[r2SCAN+SOC] AlIn5 in Fmmm, substitutional germanium on the aluminum site (Ge_Al), 1 in 4 (remark: doubtful: it includes the strain energy of another functional's geometry): energy of substitution = 0.22 eV
[r2SCAN] Zn2SiO4 in R-3, Sb substituting for Zn (site 2 of 2), 1 in 12: energy of substitution = 4.10 eV
[HSE06] Cu5Si2S7 in P1, substitutional arsenic on the silicon site (As_Si), 1 in 4: energy of substitution = 1.77 eV
[r2SCAN+SOC] RhScLaSi2 in I-4m2, substitutional aluminum on the silicon site (Al_Si), 1 in 10: energy of substitution = 0.99 eV
[mBEEF] Ag2GeSeTe2 in Cm, Pb substituting for Ge, 1 in 6 (remark: doubtful: it includes the strain energy of another functional's geometry): energy of substitution = 0.12 eV
[HSE06] ZnCa2SrN in Pmmm, substitutional carbon on the nitrogen site (C_N), 1 in 6: energy of substitution = 3.26 eV
[PBEsol] D019 SnTi3 in P6_3/mmc, substitutional nickel on the tin site (Ni_Sn), 1 in 6: energy of substitution = 1.45 eV
[r2SCAN+D3(BJ)] beta-InSe, substitutional gold on the selenium site (Au_Se), 1 in 16 (remark: doubtful): energy of substitution = 2.52 eV
[r2SCAN+rVV10+SOC] Ti2NAs in P6_3/mmc, substitutional lead on the titanium site (Pb_Ti), 1 in 16: energy of substitution = 7.22 eV
[MACE-MPA-0 (machine-learned potential)] Hg3MgSeTe3 in R3m, substitutional sulfur on the tellurium site (S_Te) (next to 1 Hg and 3 Mg), 1 in 12: energy of substitution = -0.56 eV
[PBEsol] Pd3Ba4 in I-43d, substitutional gold on the palladium site (Au_Pd), 1 in 12: energy of substitution = -0.32 eV
[HSE06] AgCd2InS4 in Cm, Bi substituting for S (next to 1 Ag, 1 Cd and 2 In), 1 in 16 (remark: doubtful: the cell isn't fully relaxed): energy of substitution = 2.37 eV